Task: estimate the SevenNet-0 (machine-learned potential) result for As_P[0] (site 1 of 2) in ordered InP0.4As0.6 in Cm, No. 8 (30-atom supercell, referenced to the pure elements).
Answer: defect formation energy -0.03 eV

Q: What does LDA give for P_i[0] in As3Ga7P4 in R3, No. 146 (simulation box of 42 atoms)?
A: The calculated widest gap near the Fermi level is 0.585 eV and the calculated gap between filled and empty levels is 0.000 eV.